Simulation summary

DFT-r2SCAN gives Br trapped at a vacancy of Al in CuAl2 (space group I4/mcm) (remark: not checked against measurements; the small cell strains the interstitial, raising its energy) a common logarithm of the vacancy content per matrix atom that puts half of the Br in Br–vacancy complexes at 100 °C of -28.5, a common logarithm of the vacancy content per matrix atom that puts half of the Br in Br–vacancy complexes at 400 °C of -16.3 and a common logarithm of the vacancy content per matrix atom that puts half of the Br in Br–vacancy complexes at 800 °C of -10.6.